formula	space group	functional	net magnetic moment [μB/atom]
hexagonal Ti$_3$Mo$_3$Sn$_2$B	P-62m	r2SCAN	0.00